First-principles data

GaN(0001) with an overlayer of HfO₂, Ga atom (bonded to 3 N at 2.05 to 2.08 Å and 1 Hf at 2.96 Å; 3.8 Å from the defect's centre; 0.6 Å into the GaN from the interface at the Ga face (0001) of GaN) at an O vacancy (charge 0; 2.5 Å into the amorphous HfO2 from the interface at the Ga face (0001) of GaN) in a stack; r2SCAN ΔSCF on HSE06 geometries (remark: atoms' shifts narrowly missed their lab check; one small model of the interface; atoms move off their sites); core-level Ga 2p binding-energy shift (relative to the mean line inside the GaN without the defect): -1.06 eV
amorphous InGaZnO_x (In/Ga/Zn molar ratio 1/1/2), Ga atom (neighbours O at 1.82, 1.85 and 1.87 Å; H at 1.65 Å; nearest metal Ga at 3.00 Å; 1.65 Å from the defect) at an O vacancy holding two H (charge +2; as one H on metal and a hydroxyl; the missing O was bonded to 1 Ga and 2 Zn; nearest metals Ga at 1.9 Å, Zn at 2.0 Å, Zn at 2.5 Å, Ga at 3.3 Å and Zn at 3.4 Å); LAK ΔSCF on r2SCAN geometries (remark: not checked against measurements; a learned potential made the glass; without the cell's charged background, about 0.2 eV higher per unit of positive charge); core-level Ga 2p binding-energy shift (relative to its element's mean in the defect-free film): 0.32 eV
a-InGaO (In:Ga = 1:2), Ga atom (neighbours O at 1.82, 1.83, 1.84 and 1.97 Å; nearest metal Ga at 3.07 Å; 2.31 Å from the defect) at interstitial H (charge +1; as a hydroxyl; nearest metals Ga at 2.3 Å, In at 2.6 Å, In at 2.6 Å, Ga at 2.7 Å and Ga at 2.7 Å); HSE06 ΔSCF on r2SCAN geometries (remark: not checked against measurements; a learned potential made the glass; without the cell's charged background, about 0.2 eV higher per unit of positive charge); core-level Ga 2p binding-energy shift (relative to its element's mean in the defect-free film): 0.15 eV
a-GaZnO (Ga:Zn = 1:5), Ga atom (neighbours O at 1.83, 1.84, 1.89 and 1.90 Å; nearest metal Zn at 2.78 Å; 2.92 Å from the defect) at an O vacancy (charge +2; the missing O was bonded to 1 Ga and 2 Zn; nearest metals Zn at 1.8 Å, Zn at 1.8 Å, Ga at 2.9 Å, Zn at 3.1 Å and Zn at 3.5 Å); r2SCAN ΔSCF (remark: not checked against measurements; a learned potential made the glass; without the cell's charged background, about 0.2 eV higher per unit of positive charge); core-level Ga 2p binding-energy shift (relative to its element's mean in the defect-free film): 0.58 eV
a-GaZnO (Ga:Zn = 5:1), Ga atom (neighbours O at 1.82, 1.83, 1.84 and 1.93 Å; nearest metal Ga at 3.05 Å; 2.35 Å from the defect) at an O vacancy (charge +2; the missing O was bonded to 2 Ga and 1 Zn; nearest metals Ga at 1.6 Å, Ga at 2.4 Å, Zn at 2.8 Å, Ga at 3.4 Å and Ga at 3.6 Å); HSE06 ΔSCF on r2SCAN geometries (remark: not checked against measurements; a learned potential made the glass; without the cell's charged background, about 0.2 eV higher per unit of positive charge); core-level Ga 2p binding-energy shift (relative to its element's mean in the defect-free film): 0.27 eV
amorphous Ga-Zn oxide (Ga:Zn = 1:1), Ga atom (neighbours O at 1.82, 1.85 and 1.86 Å; H at 1.65 Å; nearest metal Zn at 3.03 Å; 1.65 Å from the defect) at an O vacancy holding one H (charge +1; as H on metal; the missing O was bonded to 2 Ga and 1 Zn; nearest metals Zn at 1.9 Å, Ga at 2.0 Å, Ga at 3.1 Å, Zn at 3.3 Å and Zn at 3.5 Å); HSE06 ΔSCF on r2SCAN geometries (remark: not checked against measurements; a learned potential made the glass; without the cell's charged background, about 0.2 eV higher per unit of positive charge); core-level Ga 2p binding-energy shift (relative to its element's mean in the defect-free film): 0.08 eV
amorphous InGaZnO_x (In/Ga/Zn molar ratio 3/1/1), Ga atom (neighbours O at 1.86, 1.87, 1.90 and 1.99 Å; nearest metal Zn at 3.14 Å), undefected host, quenched structure no. 8; LAK ΔSCF on r2SCAN geometries (remark: not checked against measurements; a learned potential made the glass); core-level Ga 2p binding-energy shift (relative to its element's mean in the defect-free film): 0.02 eV
InGaZnO₄ in a low-density amorphous state at 5.24 g/cm³, Ga atom (neighbours O at 1.82, 1.90, 1.91 and 2.31 Å; H at 1.64 Å; nearest metal In at 3.02 Å; 1.64 Å from the defect) at an O vacancy holding two H (charge 0; as two H on metals; the missing O was bonded to 1 In, 1 Ga and 1 Zn; nearest metals Ga at 1.7 Å, Zn at 2.0 Å, In at 2.6 Å, Zn at 3.0 Å and In at 3.6 Å); r2SCAN ΔSCF (remark: not checked against measurements; a learned potential made the glass; includes a lasting rearrangement of the glass); core-level Ga 2p binding-energy shift (relative to its element's mean in the defect-free film): 0.27 eV
amorphous In-Ga-Zn oxide (In:Ga:Zn = 5:1:3), Ga atom (with a share of the trapped electrons; neighbours O at 1.88, 1.95 and 1.97 Å; nearest metal In at 2.64 Å; 4.63 Å from the defect) at interstitial H (charge -1; as a hydroxyl; nearest metals Zn at 2.6 Å, Zn at 2.6 Å, In at 2.6 Å, In at 2.6 Å and Ga at 2.7 Å); r2SCAN ΔSCF (remark: not checked against measurements; a learned potential made the glass; metals trap two of the electrons, and in HSE06 such forms are almost never as stable as charge +1; includes a lasting rearrangement of the glass; without the cell's charged background, about 0.2 eV higher per unit of positive charge); core-level Ga 2p binding-energy shift (relative to its element's mean in the defect-free film): 0.03 eV
SiO₂/GaN stack with interfaces on the polar GaN faces, Ga atom (bonded to 2 N at 1.89 to 1.95 Å and 2 O at 1.98 to 2.00 Å; bonded to the added O; 0.8 Å into the GaN from the interface at the Ga face (0001) of GaN) at an N vacancy with added O (charge +1; 1.3 Å into the GaN from the interface at the Ga face (0001) of GaN) in a stack; HSE06 ΔSCF (remark: atoms' shifts narrowly missed their lab check; one small model of the interface); core-level Ga 2p binding-energy shift (relative to the same atom without the defect): 0.97 eV
amorphous HfO2 on amorphous In3GaZn2O8, Ga atom (bonded to 4 O at 1.85 to 1.87 Å; 3.8 Å from the defect's centre; 3.6 Å into the amorphous In3GaZn2O8 from the interface) at an O vacancy with added 2 H (charge +2; 1.3 Å into the amorphous In3GaZn2O8 from the interface) in a stack; HSE06 ΔSCF (remark: atoms' shifts narrowly missed their lab check; one small model of the interface); core-level Ga 2p binding-energy shift (relative to the same atom without the defect): 0.67 eV
Ga₂O₃ (amorphous), Ga atom (with a share of the trapped electrons; neighbours O at 1.87, 1.90 and 1.97 Å; nearest metal Ga at 2.49 Å; 1.63 Å from the defect) at an O vacancy (charge 0; the missing O was bonded to 2 Ga; nearest metals Ga at 1.4 Å, Ga at 1.6 Å, Ga at 2.7 Å, Ga at 3.6 Å and Ga at 3.6 Å); HSE06 ΔSCF on r2SCAN geometries (remark: not checked against measurements; a learned potential made the glass); core-level Ga 2p binding-energy shift (relative to its element's mean in the defect-free film): -0.33 eV
Si₃N₄/GaN stack with interfaces on the polar GaN faces, Ga atom (bonded to 4 N at 1.85 to 1.99 Å; 2.5 Å from the defect's centre; 1.6 Å into the GaN from the interface at the N face (000-1) of GaN) at a Si dangling bond (backed by three N) (charge +1; 0.6 Å into the amorphous Si3N4 from the interface at the N face (000-1) of GaN) in a stack; r2SCAN ΔSCF on HSE06 geometries (remark: atoms' shifts narrowly missed their lab check; one small model of the interface); core-level Ga 2p binding-energy shift (relative to the mean line inside the GaN without the defect): 0.91 eV
a-InGaO (In:Ga = 1:5), Ga atom (neighbours O at 1.82, 1.86 and 2.01 Å; H at 1.52 Å; nearest metal Ga at 2.97 Å; 1.52 Å from the defect) at interstitial H (charge -1; as H on metal; nearest metals Ga at 1.5 Å, Ga at 2.2 Å, Ga at 2.6 Å, Ga at 3.2 Å and Ga at 3.3 Å); r2SCAN ΔSCF (remark: not checked against measurements; a learned potential made the glass; usually not the lowest form at this charge; without the cell's charged background, about 0.2 eV higher per unit of positive charge); core-level Ga 2p binding-energy shift (relative to its element's mean in the defect-free film): -0.56 eV
amorphous InGaZnO_x (In/Ga/Zn molar ratio 4/1/1), Ga atom (with a share of the trapped electrons; neighbours O at 1.87, 1.88 and 1.96 Å; nearest metal Zn at 2.49 Å; 1.74 Å from the defect) at an O vacancy (charge 0; the missing O was bonded to 2 In, 1 Ga and 1 Zn; nearest metals Zn at 1.7 Å, Ga at 1.7 Å, In at 2.4 Å, In at 2.4 Å and Ga at 3.3 Å); r2SCAN ΔSCF (remark: not checked against measurements; a learned potential made the glass); core-level Ga 2p binding-energy shift (relative to its element's mean in the defect-free film): -0.60 eV
amorphous InGaZnO_x (In/Ga/Zn molar ratio 2/1/3), Ga atom (neighbours O at 1.81, 1.88, 2.14 and 2.14 Å; H at 1.65 Å; nearest metal Zn at 2.94 Å; 1.65 Å from the defect) at an O vacancy holding one H (charge +1; as H on metal; the missing O was bonded to 2 In, 1 Ga and 1 Zn; nearest metals Ga at 1.7 Å, In at 2.2 Å, In at 2.5 Å, Zn at 2.5 Å and Ga at 3.2 Å); HSE06 ΔSCF on r2SCAN geometries (remark: not checked against measurements; a learned potential made the glass; without the cell's charged background, about 0.2 eV higher per unit of positive charge); core-level Ga 2p binding-energy shift (relative to its element's mean in the defect-free film): 0.20 eV
amorphous Ga-Zn oxide (Ga:Zn = 2:1), Ga atom (with a share of the trapped electrons; neighbours O at 1.89, 1.90 and 1.99 Å; nearest metal Zn at 2.43 Å; 3.12 Å from the defect) at interstitial H (charge -1; as a hydroxyl; nearest metals Ga at 2.4 Å, Zn at 2.7 Å, Ga at 2.8 Å, Ga at 3.0 Å and Ga at 3.0 Å); LAK ΔSCF on r2SCAN geometries (remark: not checked against measurements; a learned potential made the glass; metals trap two of the electrons; without the cell's charged background, about 0.2 eV higher per unit of positive charge); core-level Ga 2p binding-energy shift (relative to its element's mean in the defect-free film): -0.70 eV
Al₀.₂₅Ga₀.₇₅N grown pseudomorphically on GaN(0001), Ga atom (bonded to 3 N at 1.91 to 1.93 Å and 1 O at 2.03 Å; bonded to the added O; 1.0 Å into the GaN from the interface at the Ga face (0001) of GaN) at an N vacancy with added O (charge +1; 1.6 Å into the GaN from the interface at the Ga face (0001) of GaN) in a stack; r2SCAN ΔSCF on HSE06 geometries (remark: atoms' shifts narrowly missed their lab check; one small model of the interface; the alloy is an ordered stand-in); core-level Ga 2p binding-energy shift (relative to the mean line inside the GaN without the defect): 0.95 eV
a-InGaO (In:Ga = 2:1), Ga atom (neighbours O at 1.88, 1.91, 1.96 and 2.21 Å; H at 1.56 Å; nearest metal Ga at 2.79 Å; 1.56 Å from the defect) at interstitial H (charge -1; as H on metal; nearest metals Ga at 1.6 Å, In at 2.1 Å, Ga at 3.0 Å, Ga at 3.1 Å and Ga at 3.4 Å); r2SCAN ΔSCF (remark: not checked against measurements; a learned potential made the glass; usually not the lowest form at this charge; without the cell's charged background, about 0.2 eV higher per unit of positive charge); core-level Ga 2p binding-energy shift (relative to its element's mean in the defect-free film): -0.61 eV
amorphous InGaZnO_x (In/Ga/Zn molar ratio 3/1/2), Ga atom (with a share of the trapped electrons; neighbours O at 1.88, 1.88, 2.08 and 2.14 Å; nearest metal In at 2.71 Å; 1.79 Å from the defect) at an O vacancy with one H 2.3 Å away (charge -1; as H on metal; the missing O was bonded to 3 In and 1 Ga; the metals nearest to the vacant site are Ga at 1.8 Å, In at 2.1 Å, In at 2.3 Å, In at 2.7 Å and Zn at 3.0 Å); HSE06 ΔSCF on r2SCAN geometries (remark: not checked against measurements; a learned potential made the glass; the structure isn't a minimum in HSE06; it may ionize in a larger cell; metals trap two of the electrons, and in HSE06 such forms are almost never as stable as charge +1; without the cell's charged background, about 0.2 eV higher per unit of positive charge); core-level Ga 2p binding-energy shift (relative to its element's mean in the defect-free film): -0.93 eV
zinc-blende GaAs (No. 216), As antisite on the Ga site neighboring Zn at the Ga position, charge +1, atom: Ga with 4 As at 2.44 to 2.50 Å, 4.1 Å from the defect; HSE06 ΔSCF on r2SCAN geometries (remark: such values missed their lab check, which had only other elements; one k-point can split like atoms by about 0.3 eV); core-level Ga 2p binding-energy shift (relative to the perfect crystal): 0.36 eV
amorphous Al₂O₃ on an amorphous InGaZnO₄ substrate, Ga atom (bonded to 5 O at 1.91 to 2.01 Å; 3.7 Å from the defect's centre; 0.6 Å into the amorphous InGaZnO4 from the interface) at a Ga vacancy with added 2 H (charge -1; 2.3 Å into the amorphous InGaZnO4 from the interface) in a stack; r2SCAN ΔSCF on HSE06 geometries (remark: atoms' shifts narrowly missed their lab check; one small model of the interface; includes a wider rearrangement of the stack; an unsure alignment; the passivant doesn't stay bonded at the defect); core-level Ga 2p binding-energy shift (relative to the same atom without the defect): -0.85 eV
amorphous InGaZnO_x (In/Ga/Zn molar ratio 1/3/2), Ga atom (neighbours O at 1.86, 1.87 and 1.89 Å; H at 1.60 Å; nearest metal Zn at 2.92 Å; 1.6 Å from the defect) at an O vacancy holding one H (charge -1; as H on metal; the missing O was bonded to 2 Ga and 2 Zn; nearest metals Ga at 1.8 Å, Zn at 2.2 Å, Ga at 2.4 Å, Zn at 3.3 Å and Ga at 3.6 Å); LAK ΔSCF on r2SCAN geometries (remark: not checked against measurements; a learned potential made the glass; metals trap two of the electrons, and in HSE06 such forms are almost never as stable as charge +1; without the cell's charged background, about 0.2 eV higher per unit of positive charge); core-level Ga 2p binding-energy shift (relative to its element's mean in the defect-free film): 0.17 eV
zinc-blende GaP (F-43m), vacancy of P next to interstitial H, charge 0, atom: Ga with 3 P at 2.38 to 2.56 Å and 1 Ga at 2.81 Å, 2.0 Å from the defect; PBEsol ΔSCF on r2SCAN geometries (remark: such values missed their lab check, which had only other elements; one k-point can split like atoms by about 0.3 eV); core-level Ga 2p binding-energy shift (relative to the perfect crystal): -0.27 eV